Simulation summary

Within r2SCAN, La3GaO6 (Cmc21) is found to have a one-dimensional rms displacement of La atoms at 298 K of 0.073 angstrom, a one-dimensional rms displacement of Ga atoms at 298 K of 0.073 angstrom and a one-dimensional rms displacement of O atoms at 298 K of 0.089 angstrom.
Within r2SCAN, α-Ge3N4 is found to have a one-dimensional rms displacement of Ge atoms at 298 K of 0.055 angstrom and a one-dimensional rms displacement of N atoms at 298 K of 0.071 angstrom.
Rb2MnP2S6 (#14) was studied in r2SCAN+rVV10, where its one-dimensional rms displacement of Rb atoms at 298 K equals 0.184 angstrom, its one-dimensional rms displacement of Mn atoms at 298 K equals 0.144 angstrom, its one-dimensional rms displacement of P atoms at 298 K equals 0.117 angstrom and its one-dimensional rms displacement of S atoms at 298 K equals 0.146 angstrom.
Within r2SCAN+U, MnFeSbO6 (#102) is found to have a one-dimensional rms displacement of Mn atoms at 298 K of 0.051 angstrom, a one-dimensional rms displacement of Fe atoms at 298 K of 0.060 angstrom, a one-dimensional rms displacement of Sb atoms at 298 K of 0.050 angstrom and a one-dimensional rms displacement of O atoms at 298 K of 0.070 angstrom.
Within r2SCAN+rVV10, GaC4N2H4Cl3 (C2/c) is found to have a one-dimensional rms displacement of Ga atoms at 298 K of 0.143 angstrom, a one-dimensional rms displacement of C atoms at 298 K of 0.168 angstrom, a one-dimensional rms displacement of N atoms at 298 K of 0.151 angstrom, a one-dimensional rms displacement of H atoms at 298 K of 0.239 angstrom and a one-dimensional rms displacement of Cl atoms at 298 K of 0.180 angstrom.
Within r2SCAN, NaCu3F7 (#15) is found to have a one-dimensional rms displacement of Na atoms at 298 K of 0.146 angstrom, a one-dimensional rms displacement of Cu atoms at 298 K of 0.096 angstrom and a one-dimensional rms displacement of F atoms at 298 K of 0.130 angstrom.
KAlBr4 (#52) was studied in r2SCAN+rVV10, where its one-dimensional rms displacement of K atoms at 298 K equals 0.189 angstrom, its one-dimensional rms displacement of Al atoms at 298 K equals 0.160 angstrom and its one-dimensional rms displacement of Br atoms at 298 K equals 0.191 angstrom.
Within r2SCAN, Mo3Sb7 (Im-3m) is found to have a one-dimensional rms displacement of Mo atoms at 298 K of 0.065 angstrom and a one-dimensional rms displacement of Sb atoms at 298 K of 0.082 angstrom.
AgMg2InSe4 (#121) was studied in r2SCAN+rVV10, where its one-dimensional rms displacement of Ag atoms at 298 K equals 0.179 angstrom, its one-dimensional rms displacement of Mg atoms at 298 K equals 0.134 angstrom, its one-dimensional rms displacement of In atoms at 298 K equals 0.125 angstrom and its one-dimensional rms displacement of Se atoms at 298 K equals 0.126 angstrom.
Ag3Mg4F12 (Im-3) was studied in r2SCAN, where its one-dimensional rms displacement of Ag atoms at 298 K equals 0.107 angstrom, its one-dimensional rms displacement of Mg atoms at 298 K equals 0.081 angstrom and its one-dimensional rms displacement of F atoms at 298 K equals 0.111 angstrom.
CaAl2S4 (#62) was studied in r2SCAN, where its one-dimensional rms displacement of Ca atoms at 298 K equals 0.100 angstrom, its one-dimensional rms displacement of Al atoms at 298 K equals 0.096 angstrom and its one-dimensional rms displacement of S atoms at 298 K equals 0.093 angstrom.
Cu2GaAlO4 (#164) was studied in r2SCAN, where its one-dimensional rms displacement of Cu atoms at 298 K equals 0.092 angstrom, its one-dimensional rms displacement of Ga atoms at 298 K equals 0.061 angstrom, its one-dimensional rms displacement of Al atoms at 298 K equals 0.061 angstrom and its one-dimensional rms displacement of O atoms at 298 K equals 0.065 angstrom.
Within r2SCAN, Mg2Cr3TiS8 (#166) is found to have a one-dimensional rms displacement of Mg atoms at 298 K of 0.098 angstrom, a one-dimensional rms displacement of Cr atoms at 298 K of 0.087 angstrom, a one-dimensional rms displacement of Ti atoms at 298 K of 0.094 angstrom and a one-dimensional rms displacement of S atoms at 298 K of 0.094 angstrom.
CaLaBiFeO6 (#7) was studied in r2SCAN+U, where its one-dimensional rms displacement of Ca atoms at 298 K equals 0.094 angstrom, its one-dimensional rms displacement of La atoms at 298 K equals 0.081 angstrom, its one-dimensional rms displacement of Bi atoms at 298 K equals 0.067 angstrom, its one-dimensional rms displacement of Fe atoms at 298 K equals 0.068 angstrom and its one-dimensional rms displacement of O atoms at 298 K equals 0.096 angstrom.
Within r2SCAN, Ni2MnGa (#139) is found to have a one-dimensional rms displacement of Ni atoms at 298 K of 0.075 angstrom, a one-dimensional rms displacement of Mn atoms at 298 K of 0.071 angstrom and a one-dimensional rms displacement of Ga atoms at 298 K of 0.072 angstrom.
Within r2SCAN+U+rVV10, Ni(H2PO4)2·2H2O (#14) is found to have a one-dimensional rms displacement of Ni atoms at 298 K of 0.086 angstrom, a one-dimensional rms displacement of H atoms at 298 K of 0.159 angstrom, a one-dimensional rms displacement of P atoms at 298 K of 0.090 angstrom and a one-dimensional rms displacement of O atoms at 298 K of 0.119 angstrom.